DFT results

Mg4Ag4Bi3Sb [I4mm] by WC (remark: doubtful: it includes the strain energy of another functional's geometry) => ΔE_f -0.16 eV per atom
monoclinic Ti4WNbSi2C8 [Pm, monoclinic] by r²SCAN => ΔE_f -0.15 eV per atom
trigonal Y3As2Bi [P-3m1, trigonal] by r²SCAN => ΔE_f -1.58 eV per atom
orthorhombic Au4TiMg [Cmmm, orthorhombic] by MACE-MPA-0 (machine-learned potential) => ΔE_f -0.47 eV per atom
tetragonal Co5NbSc4 [P4/mmm, tetragonal] by PBEsol => ΔE_f -0.30 eV per atom
monoclinic NbMo2TiTe3Se5 [Pm, monoclinic] by optB88-vdW (remark: doubtful: it includes the strain energy of another functional's geometry) => ΔE_f -0.62 eV per atom
rhombohedral BiGa4Sb3S8 [R-3m, rhombohedral] by r²SCAN => ΔE_f -0.24 eV per atom
Sc4Cr2MnReC2Si4 [P1] by SevenNet-l3i5 (machine-learned potential) => ΔE_f -0.62 eV per atom
orthorhombic SnCd2Pd3Gd3 [Amm2, orthorhombic] by HSE06 => ΔE_f -0.85 eV per atom
orthorhombic Al7GaSb2As6 [Pmm2, orthorhombic] by PBEsol => ΔE_f -0.30 eV per atom
rhombohedral InSbTe2 [R3m, rhombohedral] by vdW-DF-cx (remark: doubtful: it includes the strain energy of another functional's geometry) => ΔE_f -0.13 eV per atom
triclinic MgSnPb2TeS3 [P-1, triclinic] by PET-OMAD-S (machine-learned potential) => ΔE_f -0.61 eV per atom
tetragonal Zn2GeSe4 [I-42d, tetragonal] by r²SCAN => ΔE_f -0.50 eV per atom
tetragonal In7Ir2Ca [I4/mmm, tetragonal] by optB88-vdW (remark: doubtful: it includes the strain energy of another functional's geometry) => ΔE_f -0.20 eV per atom
tetragonal SnAuMg2 [P4/mmm, tetragonal] by PET-OMat-S (machine-learned potential) => ΔE_f -0.38 eV per atom
Ir8Cu2Al5Ga [Amm2] by r2SCAN+SOC (remark: doubtful: it includes the strain energy of another functional's geometry) => ΔE_f -0.67 eV per atom
monoclinic Sn8PtPd5 [P2/m, monoclinic] by PBEsol => ΔE_f -0.49 eV per atom
Zn4SeTe3 [P3m1] by vdW-DF-cx => ΔE_f -0.43 eV per atom
VRuCoGa [P4mm] by PBEsol => ΔE_f -0.33 eV per atom
monoclinic Pd3Te3Se [Cm, monoclinic] by PET-MAD-S 1.6 (machine-learned potential) (remark: doubtful: it includes the strain energy of another functional's geometry) => ΔE_f -0.31 eV per atom
orthorhombic Ti3Zr2C4N [Immm, orthorhombic] by PET-OMat-S (machine-learned potential) => ΔE_f -1.04 eV per atom
monoclinic AgCuPd2Br12 [C2/m, monoclinic] by r2SCAN+D3(BJ) => ΔE_f -0.47 eV per atom
tetragonal Ni4Pd [I4/mmm, tetragonal] by HSE06 (remark: doubtful: it includes the strain energy of another functional's geometry) => ΔE_f -0.07 eV per atom
cubic AlIrFeNb [F-43m, cubic] by HSE06 (remark: doubtful: it includes the strain energy of another functional's geometry) => ΔE_f -0.51 eV per atom
tetragonal HgAgLiBr4 [I-4, tetragonal] by PBEsol => ΔE_f -0.83 eV per atom
rhombohedral IrRu3S8 [R-3, rhombohedral] by PBEsol => ΔE_f -0.66 eV per atom
orthorhombic NbTi2B4 [Immm, orthorhombic] by MACE-MPA-0 (machine-learned potential) => ΔE_f -0.88 eV per atom
hexagonal NiY8 [P-62m, hexagonal] by N12 (remark: doubtful: it includes the strain energy of another functional's geometry) => ΔE_f -0.05 eV per atom
monoclinic V2Nb2C3 [C2/m, monoclinic] by PBEsol => ΔE_f -0.65 eV per atom
monoclinic Ga3Al3S6TeSe2 [Cm, monoclinic] by r²SCAN => ΔE_f -0.91 eV per atom
CsRbGeCl3Br [Amm2] by GAM => ΔE_f -1.49 eV per atom
V4CrIr5 [P4/mmm] by PET-OMat-S (machine-learned potential) => ΔE_f -0.44 eV per atom